First-principles data

According to r²SCAN+DMFT at 600 K with a fixed double counting, paramagnetic, from the conductivity under 0.5 eV, FeGaMn (Pnma) has a plasma energy of the conductivity under 0.5 eV by DMFT of 3.64 eV.
At the PBEsol+DMFT at 600 K with no U on the anions and a fixed double counting, paramagnetic, from the conductivity under 0.5 eV level, spinel Ni2CoO4 (Fd-3m) (double counting: fixed, bands: pbesol, kelvin: 600, wavelength: 5000) shows a plasma energy of the conductivity under 0.5 eV by DMFT of 3.48 eV.
According to r²SCAN+DMFT at 600 K with a fixed double counting, paramagnetic, from the conductivity under 0.5 eV, B2Fe2Y (I4/mmm) has a plasma energy of the conductivity under 0.5 eV by DMFT of 4.02 eV.
At the r²SCAN+DMFT at 600 K with a fixed double counting, paramagnetic, from the conductivity under 0.5 eV level, BCo4Tm (P6/mmm) shows a plasma energy of the conductivity under 0.5 eV by DMFT of 4.39 eV.
According to r²SCAN+DMFT at 600 K with a fixed double counting, paramagnetic, from the conductivity under 0.5 eV, Fe15GaGe4 (P4/mmm) has a plasma energy of the conductivity under 0.5 eV by DMFT of 4.34 eV.
According to r²SCAN+DMFT at 600 K with no U on the anions, paramagnetic, from the conductivity under 0.5 eV, CaNbN2 (R-3m) has a plasma energy of the conductivity under 0.5 eV by DMFT of 4.60 eV.
At the r²SCAN+DMFT at 600 K with a fixed double counting, paramagnetic, from the conductivity under 0.5 eV level, GeMn2 (P63/mmc) shows a plasma energy of the conductivity under 0.5 eV by DMFT of 3.47 eV.
According to r²SCAN+DMFT at 600 K with a fixed double counting, paramagnetic, from the conductivity under 0.5 eV, Fe4GeNi15 (P4/mmm) has a plasma energy of the conductivity under 0.5 eV by DMFT of 4.88 eV.
According to r²SCAN+DMFT at 600 K with a fixed double counting, paramagnetic, from the conductivity under 0.5 eV, Co6H (P-31m) has a plasma energy of the conductivity under 0.5 eV by DMFT of 6.01 eV.
At the r²SCAN+DMFT at 600 K with a fixed double counting, paramagnetic, from the conductivity under 0.5 eV level, Co2MnGe (Fm-3m) shows a plasma energy of the conductivity under 0.5 eV by DMFT of 3.31 eV.
At the r²SCAN+DMFT at 600 K with no U on the anions, paramagnetic, from the conductivity under 0.5 eV level, O4ReV (C2/m) shows a plasma energy of the conductivity under 0.5 eV by DMFT of 3.16 eV.
According to r²SCAN+DMFT at 600 K with a fixed double counting, paramagnetic, from the conductivity under 0.5 eV, L10 CoPt (P4/mmm) has a plasma energy of the conductivity under 0.5 eV by DMFT of 6.67 eV.